Relaxed structures from a DFT study of these cases:
- an O vacancy with added S near the interface of monoclinic HfO2(001) on amorphous SiO2
- an O vacancy near the interface of monoclinic HfO2(001) on amorphous SiO2

They can include metastable forms and reference structures, such as a clean host or a free molecule. Learned potentials proposed many of the starting structures, and made any amorphous part.

A periodic cell (Hf50O177SSi39, charge +2), relaxed in r2SCAN:
267
Lattice="11.4649 0 0 0.1224 11.5557 0 0 0 26.6217" pbc="T T T"
O 0.548 4.046 0.016
O 10.492 1.805 0.073
O 2.887 8.614 0.082
O 7.94 8.812 0.087
O 3.451 11.289 0.076
O 1.185 6.699 0.205
O 6.121 4.127 0.279
O 2.778 2.26 0.491
O 9.656 5.249 0.524
O 0.589 9.277 0.501
O 7.45 0.233 0.58
Hf 5.683 11.367 0.616
O 5.463 6.971 0.729
Hf 3.551 6.744 0.912
Hf 9.993 8.983 0.945
Hf 0.778 2.2 1.186
Hf 7.741 4.466 1.194
Hf 9.12 0.758 1.361
Hf 4.702 3.153 1.351
Hf 0.124 5.544 1.548
Hf 2.401 10.068 1.526
Hf 6.813 7.975 1.638
O 3.591 4.866 1.735
O 1.185 0.284 1.767
O 8.295 2.663 1.786
O 5.827 9.708 1.862
O 10.626 7.322 1.989
O 5.456 1.417 2.35
O 7.734 6.139 2.425
O 10.119 10.664 2.385
O 0.894 3.74 2.516
O 3.273 8.32 2.552
O 10.804 1.712 2.726
O 8.601 8.644 2.699
O 6.284 3.994 2.798
O 1.649 6.238 2.815
O 3.824 10.93 2.791
O 8.117 0.524 3.245
O 3.511 2.812 3.209
O 10.305 5.077 3.209
O 1.222 9.701 3.251
O 5.878 7.556 3.469
Hf 7.122 2.255 3.639
Hf 0.321 11.52 3.626
Hf 2.599 4.584 3.658
Hf 9.477 6.934 3.667
Hf 4.819 9.318 3.721
Hf 3.955 1.024 4
Hf 10.838 3.321 4.113
Hf 6.3 5.661 4.117
Hf 1.753 7.901 4.087
Hf 8.654 10.278 4.057
O 1.918 0.741 4.419
O 4.299 5.362 4.446
O 6.636 10.014 4.439
O 8.834 2.979 4.503
O 11.204 7.521 4.556
O 5.844 1.287 5.031
O 10.526 10.52 5.039
O 1.28 3.6 5.081
O 8.188 5.898 5.08
O 3.616 8.22 5.133
O 8.921 8.362 5.35
O 11.134 1.442 5.36
O 6.574 3.753 5.375
O 2.035 6.043 5.396
O 4.354 10.691 5.358
O 3.572 2.019 5.891
O 10.462 4.379 5.913
O 1.337 8.96 5.899
O 8.26 11.302 5.897
O 5.923 6.566 6.013
Hf 1.58 1.695 6.269
Hf 8.46 4.02 6.301
Hf 3.904 6.328 6.317
Hf 10.829 8.59 6.297
Hf 6.266 10.941 6.262
Hf 9.879 0.392 6.688
Hf 5.296 2.718 6.681
Hf 0.739 5.016 6.726
Hf 7.658 7.323 6.722
Hf 3.067 9.638 6.707
O 4.329 4.497 7.113
O 6.663 9.101 7.069
O 2.103 11.425 7.087
O 8.991 2.236 7.176
O 11.308 6.827 7.228
O 10.847 10.248 7.648
O 6.193 1.024 7.68
O 1.609 3.319 7.697
O 8.518 5.635 7.72
O 3.943 7.933 7.722
O 0.062 1.23 8.035
O 6.988 3.582 7.995
O 2.401 5.878 8.012
O 9.317 8.145 7.999
O 4.746 10.507 7.969
O 8.751 0.046 8.477
O 4.236 2.394 8.524
O 1.952 9.27 8.493
O 11.067 4.633 8.559
O 6.594 7.016 8.629
Hf 7.888 1.847 8.901
Hf 3.284 4.175 8.921
Hf 5.607 8.779 8.895
Hf 1.058 11.072 8.926
Hf 10.189 6.465 9.002
Hf 4.727 0.591 9.277
Hf 7.052 5.19 9.348
Hf 9.357 9.796 9.259
Hf 0.106 2.861 9.354
Hf 2.424 7.496 9.351
O 2.708 0.233 9.707
O 7.338 9.483 9.674
O 5.042 4.932 9.793
O 0.47 7.013 9.929
O 9.597 2.327 9.972
O 11.183 10.054 10.213
O 6.603 0.851 10.318
O 1.958 3.15 10.275
O 8.906 5.345 10.305
O 4.311 7.764 10.322
O 7.24 3.347 10.594
O 2.784 5.591 10.608
O 5.092 10.231 10.615
O 9.597 7.886 10.75
O 0.444 0.931 10.756
O 4.333 1.696 11.048
O 1.975 8.85 11.033
O 8.926 10.908 11.009
O 11.187 3.971 11.17
Hf 2.388 1.291 11.471
Hf 9.149 3.699 11.479
Hf 4.706 5.973 11.518
O 6.69 6.204 11.454
Hf 7.07 10.434 11.484
Hf 11.485 8.152 11.687
Hf 3.612 9.473 11.799
Hf 6.088 2.193 11.897
Hf 10.623 11.347 11.918
Hf 1.466 4.639 11.95
O 5.1 4.021 12.449
Hf 8.293 7.099 12.427
O 2.956 11.209 12.433
O 7.341 8.806 12.472
O 1.464 6.887 12.592
O 2.549 3.032 12.807
O 11.109 9.735 12.784
O 6.017 0.119 12.89
O 7.995 2.438 12.916
O 3.951 7.79 12.942
O 9.223 4.876 13.078
O 10.383 7.025 13.162
O 3.326 5.392 13.266
O 9.093 0.194 13.434
O 0.285 0.719 13.521
Si 3.94 3.552 13.56
O 0.417 4.857 13.601
Si 2.73 6.9 13.597
O 4.78 2.013 13.686
Si 10.47 5.537 13.917
S 11.017 2.251 14
Si 8.879 1.629 14.078
Si 5.231 0.537 14.26
O 7.995 6.88 14.386
O 1.578 9.837 14.376
Si 0.808 11.231 14.784
O 4.214 11.132 14.851
O 3.858 3.771 15.128
O 2.42 7.421 15.092
O 6.25 0.67 15.465
O 10.261 5.171 15.48
O 9.298 8.813 15.529
O 8.352 1.996 15.574
O 10.921 10.937 15.591
O 1.775 0.475 15.666
Si 1.829 8.827 15.655
Si 8.286 7.557 15.82
Si 3.237 11.228 16.164
O 0.394 8.65 16.347
Si 10.487 9.54 16.321
Si 6.961 1.749 16.427
O 6.058 3.099 16.516
O 6.887 7.973 16.475
Si 4.606 3.855 16.553
O 2.848 9.699 16.577
O 4.722 5.439 16.799
Si 10.214 5.623 17.044
O 8.987 6.671 17.007
O 3.73 0.54 17.363
O 0.179 6.288 17.387
O 3.591 3.169 17.596
O 4.678 7.945 17.738
Si 6.221 8.473 17.85
O 9.996 9.838 17.801
O 6.53 10.055 17.845
O 7.133 1.057 17.871
Si 4.223 6.406 18.004
O 10.004 4.499 18.212
O 2.639 6.315 18.216
Si 3.198 1.779 18.311
O 1.613 1.644 18.553
Si 1.109 6.373 18.707
Si 7.049 11.263 18.791
O 10.86 0.34 19.101
Si 10.015 10.613 19.215
O 5.024 5.838 19.283
O 6.762 7.83 19.253
O 0.853 7.754 19.481
O 8.471 10.989 19.52
Si 0.471 1.392 19.688
O 3.985 1.741 19.696
Si 10.753 4.284 19.674
O 0.673 5.136 19.653
O 11.121 2.748 19.942
O 5.878 11.357 19.887
Si 6.233 6.541 20.092
O 7.452 5.517 20.309
O 10.645 9.623 20.323
O 1.849 9.964 20.452
Si 0.615 8.898 20.566
Si 4.782 0.778 20.713
O 9.834 4.768 20.916
O 1.177 0.869 21.061
O 5.808 1.692 21.54
Si 8.366 4.979 21.535
O 5.562 6.868 21.542
Si 2.184 11.137 21.54
O 3.771 11.511 21.55
O 5.244 4.207 21.931
O 7.753 3.559 22.087
O 0.587 8.343 22.087
Si 6.247 3.001 22.351
Si 5.068 5.698 22.553
O 8.342 6.114 22.719
O 1.674 10.558 22.989
O 3.568 5.824 23.075
Si 0.745 9.26 23.41
O 6.067 2.505 23.894
O 6.019 5.759 23.865
Si 7.409 6.535 23.995
O 10.772 9.732 23.956
O 7.138 8.105 24.238
O 10.145 0.646 24.297
O 1.696 4.688 24.309
O 11.261 2.938 24.38
Si 3.213 5.16 24.518
O 8.279 10.376 24.473
O 3.538 1.394 24.56
O 1.357 8.355 24.596
O 10.691 5.448 24.738
Si 9.81 10.717 24.776
Si 4.804 2.414 24.873
O 4.103 3.858 24.919
Si 0.337 4.321 25.025
Si 11.099 1.568 25.171
O 8.129 5.969 25.345
Si 7.28 9.364 25.257
O 1.129 1.025 25.659
O 3.449 6.2 25.679
O 5.94 10.144 25.68
Si 9.685 6.162 25.77
Si 2.765 1.056 25.947
O 10.14 7.672 25.999
Si 1.388 8.18 26.188
O 5.21 1.795 26.344
O 9.97 10.732 26.402

A periodic cell (Hf50O177SSi39, charge +2), relaxed in r2SCAN:
267
Lattice="11.4649 0 0 0.1224 11.5557 0 0 0 26.6217" pbc="T T T"
O 0.537 4.074 0.039
O 10.518 1.823 0.085
O 2.92 8.643 0.089
O 7.969 8.829 0.072
O 3.477 11.327 0.071
O 1.216 6.727 0.227
O 6.204 4.161 0.29
O 2.821 2.303 0.504
O 9.667 5.311 0.486
O 0.627 9.314 0.52
O 7.486 0.257 0.605
Hf 5.717 11.4 0.644
O 5.504 7.013 0.727
Hf 3.594 6.784 0.935
Hf 10.031 9.018 0.948
Hf 0.815 2.241 1.189
Hf 7.812 4.496 1.22
Hf 9.162 0.784 1.374
Hf 4.771 3.196 1.359
Hf 2.452 10.112 1.526
Hf 0.162 5.581 1.555
Hf 6.868 7.995 1.637
O 3.664 4.906 1.748
O 1.229 0.32 1.756
O 8.356 2.692 1.804
O 5.903 9.736 1.876
O 10.67 7.357 1.988
O 5.525 1.465 2.363
O 7.794 6.18 2.439
O 10.18 10.701 2.395
O 0.96 3.783 2.524
O 3.339 8.369 2.56
O 10.86 1.76 2.724
O 8.656 8.685 2.699
O 6.348 4.037 2.814
O 1.713 6.282 2.811
O 3.907 10.985 2.76
O 3.596 2.867 3.22
O 10.351 5.117 3.204
O 8.18 0.563 3.266
O 1.302 9.755 3.267
O 5.935 7.594 3.47
Hf 0.27 0.018 3.622
Hf 7.2 2.305 3.655
Hf 2.677 4.635 3.66
Hf 9.543 6.985 3.676
Hf 4.895 9.365 3.712
Hf 4.037 1.071 3.997
Hf 10.912 3.368 4.116
Hf 6.372 5.708 4.132
Hf 1.826 7.945 4.092
Hf 8.731 10.316 4.062
O 1.996 0.822 4.385
O 8.911 3.036 4.509
O 4.374 5.414 4.462
O 11.278 7.58 4.546
O 6.717 10.039 4.454
O 5.928 1.334 5.038
O 10.607 10.566 5.034
O 1.361 3.655 5.081
O 8.268 5.949 5.09
O 3.706 8.265 5.141
O 11.207 1.489 5.329
O 4.434 10.743 5.332
O 6.66 3.81 5.382
O 2.117 6.103 5.396
O 9.002 8.413 5.353
O 3.663 2.07 5.902
O 10.554 4.433 5.919
O 1.431 8.989 5.909
O 8.349 11.345 5.908
O 6.011 6.64 6.026
Hf 1.661 1.775 6.238
Hf 8.547 4.089 6.308
Hf 3.987 6.399 6.331
Hf 10.915 8.663 6.295
Hf 6.354 10.993 6.254
Hf 9.971 0.443 6.677
Hf 5.388 2.78 6.686
Hf 0.83 5.093 6.731
Hf 7.748 7.385 6.736
Hf 3.175 9.678 6.695
O 2.181 11.464 6.997
O 4.442 4.571 7.114
O 6.806 9.181 7.118
O 9.08 2.285 7.16
O 11.386 6.899 7.216
O 10.955 10.319 7.624
O 6.318 1.086 7.67
O 1.721 3.4 7.686
O 8.623 5.711 7.728
O 4.072 8.002 7.749
O 4.864 10.57 7.918
O 0.177 1.327 7.955
O 7.099 3.658 7.993
O 2.511 5.966 8.015
O 9.409 8.239 8.014
O 8.879 0.103 8.517
O 4.385 2.481 8.546
O 2.087 9.348 8.499
O 11.177 4.724 8.566
O 6.711 7.091 8.654
Hf 1.188 11.155 8.812
Hf 8.013 1.918 8.89
Hf 3.412 4.27 8.918
Hf 5.718 8.855 8.921
Hf 10.307 6.564 9.004
Hf 4.878 0.638 9.233
Hf 0.245 2.945 9.315
Hf 9.397 9.846 9.311
Hf 7.153 5.267 9.362
Hf 2.559 7.588 9.413
O 2.845 0.346 9.558
O 5.162 4.971 9.834
O 7.434 9.563 9.793
O 9.731 2.423 9.931
O 0.591 7.106 9.915
O 11.31 10.157 10.138
O 2.103 3.241 10.249
O 6.745 0.879 10.313
O 9.024 5.442 10.315
O 4.47 7.808 10.374
O 5.17 10.306 10.538
O 0.588 1.053 10.599
O 7.397 3.39 10.559
O 2.908 5.661 10.61
O 9.749 7.953 10.735
O 4.512 1.653 11.056
O 2.113 8.868 11.09
O 11.35 4.007 11.173
O 9.031 11.001 11.164
Hf 2.534 1.354 11.321
Hf 9.323 3.809 11.453
O 6.801 6.221 11.471
Hf 4.797 6.026 11.571
Hf 0.163 8.199 11.705
Hf 7.084 10.486 11.652
Hf 10.857 11.408 11.672
Hf 6.301 2.238 11.833
Hf 3.786 9.62 11.883
Hf 1.643 4.666 11.993
O 2.741 11.249 12.3
Hf 8.428 7.088 12.433
O 5.192 3.937 12.495
O 7.594 8.853 12.5
O 1.533 6.875 12.574
O 11.126 9.834 12.699
O 2.675 2.959 12.76
O 7.342 0.573 13.04
O 8.05 2.884 13.01
O 9.434 5.012 13.031
O 4.014 7.868 12.974
O 5.327 10.663 13.105
O 3.432 5.468 13.242
O 10.532 7.129 13.245
Si 4.103 3.24 13.524
O 0.134 0.689 13.559
O 4.976 1.763 13.593
S 10.399 1.9 13.563
O 0.548 4.798 13.623
Si 2.808 6.944 13.579
Si 8.256 1.564 13.943
Si 10.664 5.606 13.937
Si 4.932 0.214 14.262
O 7.884 6.761 14.315
O 1.48 9.822 14.369
Si 0.511 11.081 14.776
O 3.485 0.046 14.915
O 3.822 3.534 15.047
O 2.388 7.423 15.067
O 10.507 10.684 15.284
O 5.937 0.231 15.518
O 7.958 1.728 15.502
O 10.445 5.35 15.513
Si 1.773 8.807 15.64
O 9.194 8.475 15.715
Si 8.072 7.3 15.815
O 1.192 0.264 15.974
O 0.333 8.664 16.338
Si 10.339 9.4 16.303
Si 2.833 11.28 16.295
Si 6.629 1.379 16.433
O 6.684 7.85 16.39
Si 4.396 3.639 16.549
O 5.752 2.732 16.603
O 2.787 9.673 16.559
O 4.584 5.218 16.787
O 8.593 6.249 16.955
Si 10.057 5.573 17.078
O 3.367 0.472 17.539
O 3.263 3.091 17.553
O 4.455 7.752 17.626
O 11.199 6.541 17.699
O 9.957 9.958 17.734
Si 5.986 8.294 17.77
O 7.009 0.775 17.862
Si 3.983 6.225 17.921
O 6.272 9.87 17.893
O 2.375 6.151 17.977
O 10.01 4.314 18.119
Si 2.947 1.773 18.43
Si 0.961 6.35 18.745
O 1.384 1.663 18.766
Si 6.878 11.035 18.837
O 6.548 7.622 19.14
Si 9.888 10.499 19.249
O 4.703 5.728 19.282
O 10.632 0.296 19.365
O 8.304 10.707 19.548
Si 10.644 4.233 19.647
O 0.591 5.043 19.625
O 1.075 7.675 19.634
O 3.895 1.788 19.716
Si 0.251 1.369 19.895
O 5.725 11.29 19.924
Si 5.987 6.388 20.023
O 10.897 2.727 20.124
O 7.202 5.357 20.235
O 10.583 9.4 20.208
O 1.726 10.039 20.499
Si 0.602 8.858 20.596
Si 4.687 0.794 20.72
O 9.679 4.887 20.765
O 1.009 0.887 21.252
Si 8.227 4.987 21.438
O 5.763 1.689 21.509
O 5.418 6.813 21.485
O 3.538 0.023 21.583
Si 2.087 11.172 21.622
O 5.196 4.181 22.005
O 7.722 3.554 22.063
O 0.544 8.355 22.131
Si 6.226 2.977 22.346
Si 5.016 5.692 22.58
O 8.224 6.174 22.57
O 3.527 5.816 23.126
O 1.663 10.545 23.07
Si 0.724 9.253 23.457
O 6.101 2.459 23.887
O 5.997 5.841 23.859
Si 7.403 6.602 23.92
O 10.749 9.726 23.991
O 7.149 8.171 24.2
O 10.185 0.658 24.3
O 11.206 2.982 24.4
O 1.754 4.579 24.374
O 8.28 10.439 24.493
O 3.571 1.432 24.573
Si 3.239 5.14 24.574
O 1.356 8.343 24.622
O 10.781 5.527 24.729
Si 9.817 10.748 24.795
Si 4.856 2.422 24.89
O 4.201 3.886 24.961
Si 0.347 4.338 25.043
Si 11.112 1.6 25.18
O 8.204 6.03 25.214
Si 7.29 9.401 25.256
O 1.16 1.098 25.658
O 3.455 6.198 25.719
Si 9.725 6.223 25.728
O 5.956 10.175 25.704
Si 2.794 1.102 25.958
O 10.184 7.725 26
Si 1.415 8.205 26.213
O 5.262 1.819 26.363
O 9.991 10.767 26.418

A periodic cell (Hf50O177SSi39, charge +3, net moment 1 μB), relaxed in r2SCAN:
267
Lattice="11.4649 0 0 0.1224 11.5557 0 0 0 26.6217" pbc="T T T"
O 0.546 4.072 0.038
O 10.524 1.832 0.093
O 2.874 8.642 0.101
O 7.96 8.829 0.117
O 3.443 11.307 0.058
O 1.184 6.734 0.216
O 6.193 4.155 0.275
O 2.794 2.271 0.495
O 9.672 5.283 0.517
O 0.578 9.328 0.482
O 7.393 0.332 0.648
O 5.458 7.009 0.755
Hf 5.499 11.387 0.788
Hf 3.545 6.769 0.937
Hf 10.006 8.984 0.971
Hf 0.82 2.237 1.188
Hf 7.802 4.47 1.21
Hf 4.761 3.202 1.342
Hf 9.244 0.775 1.421
Hf 2.387 10.082 1.543
Hf 0.159 5.567 1.562
O 3.632 4.879 1.733
Hf 6.854 7.948 1.657
O 1.201 0.303 1.767
O 8.314 2.629 1.76
O 5.913 9.7 1.896
O 10.662 7.342 1.997
O 5.535 1.426 2.328
O 7.78 6.141 2.441
O 10.187 10.671 2.416
O 0.949 3.75 2.534
O 3.315 8.367 2.574
O 10.815 1.729 2.711
O 8.649 8.655 2.717
O 3.95 10.991 2.665
O 6.34 3.997 2.799
O 1.72 6.264 2.809
O 3.616 2.84 3.218
O 10.36 5.1 3.217
O 8.169 0.528 3.25
O 1.297 9.737 3.296
O 5.931 7.566 3.495
Hf 7.188 2.276 3.663
Hf 2.668 4.606 3.671
Hf 9.535 6.959 3.697
Hf 4.882 9.326 3.722
Hf 0.375 11.551 3.654
Hf 4.015 1.046 4.013
Hf 10.902 3.346 4.13
Hf 6.363 5.668 4.145
Hf 1.819 7.91 4.13
Hf 8.709 10.281 4.089
O 1.992 0.785 4.384
O 8.897 3.017 4.482
O 4.365 5.382 4.458
O 6.697 10.018 4.456
O 11.269 7.564 4.552
O 5.908 1.302 5.019
O 1.357 3.62 5.085
O 8.26 5.918 5.093
O 10.594 10.537 5.054
O 3.701 8.232 5.16
O 11.197 1.457 5.314
O 4.399 10.71 5.316
O 6.647 3.77 5.37
O 2.107 6.067 5.398
O 8.985 8.382 5.359
O 3.648 2.024 5.908
O 10.541 4.383 5.926
O 8.325 11.307 5.917
O 6.002 6.581 6.041
O 1.423 8.932 5.963
Hf 1.642 1.738 6.259
Hf 8.527 4.058 6.318
Hf 3.979 6.357 6.347
Hf 10.894 8.626 6.322
Hf 6.327 10.959 6.27
Hf 9.952 0.417 6.694
Hf 5.376 2.744 6.694
Hf 0.815 5.054 6.749
Hf 3.169 9.646 6.734
Hf 7.735 7.351 6.754
O 2.155 11.417 7.003
O 9.038 2.248 7.136
O 4.416 4.526 7.117
O 6.763 9.132 7.103
O 11.357 6.85 7.208
O 6.283 1.047 7.659
O 1.71 3.356 7.693
O 8.607 5.668 7.732
O 10.942 10.282 7.65
O 4.055 7.946 7.772
O 0.15 1.306 7.93
O 4.835 10.529 7.919
O 7.071 3.629 7.981
O 2.491 5.917 8.023
O 9.398 8.209 8.009
O 8.885 0.09 8.521
O 4.375 2.449 8.549
O 11.178 4.696 8.577
O 2.118 9.326 8.606
O 6.709 7.057 8.681
Hf 1.153 11.135 8.836
Hf 7.982 1.888 8.899
Hf 3.388 4.203 8.933
Hf 5.718 8.821 8.937
Hf 10.281 6.523 9.015
Hf 4.81 0.603 9.256
Hf 0.211 2.905 9.336
Hf 9.415 9.826 9.326
Hf 7.133 5.218 9.382
Hf 2.546 7.506 9.416
O 2.791 0.337 9.565
O 7.44 9.576 9.74
O 9.696 2.437 9.91
O 5.133 4.928 9.852
O 0.562 7.103 9.897
O 11.334 10.091 10.194
O 6.685 0.858 10.287
O 2.084 3.169 10.269
O 8.999 5.408 10.329
O 4.455 7.769 10.425
O 0.548 0.987 10.528
O 7.369 3.336 10.538
O 5.19 10.255 10.524
O 2.87 5.604 10.62
O 9.691 7.936 10.707
O 4.418 1.595 11.076
O 9.038 11.001 11.143
O 11.325 3.962 11.199
O 2.125 8.7 11.223
Hf 2.437 1.234 11.418
Hf 9.269 3.764 11.512
O 6.765 6.136 11.529
Hf 4.774 5.931 11.628
Hf 7.12 10.515 11.617
Hf 11.526 8.24 11.691
Hf 10.855 11.435 11.748
Hf 6.224 2.216 11.821
Hf 3.965 9.473 11.942
Hf 1.646 4.573 11.962
O 2.883 11.055 12.199
Hf 8.398 7.079 12.43
O 7.526 8.818 12.406
O 5.066 3.863 12.512
O 1.556 7.012 12.544
O 11.042 9.814 12.722
O 2.59 2.878 12.797
O 7.329 0.692 12.972
O 7.76 3.072 13.043
O 9.439 5.027 13.043
O 4.091 7.735 13.063
O 5.438 10.585 13.083
O 0.675 0.597 13.233
O 3.318 5.418 13.24
O 10.502 7.172 13.211
S 10.251 1.981 13.393
O 4.857 1.631 13.617
Si 4.028 3.108 13.558
O 0.603 5.027 13.582
Si 2.801 6.907 13.643
Si 8.204 1.75 13.9
Si 10.637 5.675 13.946
Si 5.016 0.086 14.289
O 1.571 9.785 14.316
O 8.023 6.887 14.358
Si 0.762 11.203 14.58
O 3.803 11.162 14.998
O 3.781 3.491 15.058
O 2.305 7.377 15.1
O 10.708 10.946 15.098
O 6.077 0.208 15.477
O 7.99 1.806 15.484
O 10.472 5.388 15.522
Si 1.629 8.775 15.608
O 8.971 8.999 15.565
O 1.414 0.351 15.823
Si 8.173 7.593 15.798
O 0.093 8.646 16.068
Si 10.31 9.706 16.092
Si 2.886 11.142 16.332
Si 6.696 1.379 16.414
O 6.715 7.846 16.408
Si 4.403 3.588 16.547
O 5.753 2.684 16.568
O 2.533 9.586 16.69
O 4.636 5.161 16.768
O 8.947 6.76 16.969
Si 10.233 5.793 17.091
O 3.443 0.374 17.543
O 3.286 3.016 17.55
O 0.077 6.573 17.624
O 10.111 10.289 17.558
O 4.522 7.711 17.656
Si 6.033 8.304 17.791
O 7.054 0.78 17.852
O 6.253 9.892 17.878
Si 4.132 6.161 17.951
O 2.555 6.028 18.138
O 10.012 4.604 18.2
Si 2.998 1.684 18.416
O 1.437 1.551 18.757
Si 1.143 6.367 18.82
Si 6.923 11.03 18.814
Si 9.959 10.545 19.14
O 6.628 7.678 19.173
O 4.938 5.655 19.255
O 8.365 10.637 19.449
O 10.629 0.336 19.515
O 3.955 1.74 19.696
Si 10.687 4.343 19.693
O 0.631 5.142 19.733
O 1.277 7.709 19.687
Si 0.297 1.41 19.907
O 10.973 2.8 20.007
O 10.668 9.338 19.956
O 5.82 11.284 19.958
Si 6.117 6.419 20.05
O 7.357 5.439 20.318
Si 0.656 8.911 20.539
O 1.736 10.132 20.504
Si 4.75 0.781 20.726
O 9.775 4.87 20.923
O 1.069 0.99 21.288
O 5.81 1.696 21.521
O 5.458 6.817 21.489
O 3.587 0.038 21.607
Si 8.309 5.009 21.55
Si 2.118 11.244 21.637
O 5.214 4.18 21.99
O 7.745 3.582 22.142
O 0.465 8.482 22.096
Si 6.247 2.987 22.362
Si 5.029 5.687 22.562
O 8.272 6.184 22.703
O 3.538 5.81 23.112
O 1.672 10.602 23.084
Si 0.722 9.315 23.448
O 6.081 2.473 23.906
O 5.981 5.812 23.873
Si 7.369 6.589 24
O 10.784 9.783 24.097
O 10.11 0.693 24.338
O 7.062 8.153 24.297
O 11.224 2.984 24.396
O 1.727 4.641 24.364
O 8.26 10.399 24.495
O 3.552 1.418 24.561
Si 3.232 5.152 24.561
O 1.351 8.354 24.59
O 10.725 5.503 24.744
Si 9.773 10.776 24.823
Si 4.829 2.417 24.892
O 4.151 3.873 24.987
Si 0.338 4.35 25.041
Si 11.099 1.61 25.176
O 8.142 6.027 25.328
Si 7.276 9.399 25.31
O 1.132 1.06 25.642
O 3.447 6.21 25.713
Si 9.694 6.202 25.761
O 6.006 10.261 25.818
Si 2.763 1.087 25.93
O 10.153 7.709 26.016
Si 1.38 8.207 26.181
O 5.216 1.806 26.376
O 9.849 10.819 26.476
